Calculated properties

Within HSE06 with spin–orbit coupling, conduction electrons in tetragonal Ba₂SrTi₂O₇ (I4/mmm, No. 139) is found to have a Seebeck coefficient at 600 K (doping 1e+18 per cm³) of -594 μV/K, a Seebeck coefficient at 600 K (doping 1e+19 per cm³) of -397 μV/K, a Seebeck coefficient at 600 K (doping 1e+20 per cm³) of -206 μV/K and a Seebeck coefficient at 600 K (doping 1e+21 per cm³) of -51 μV/K.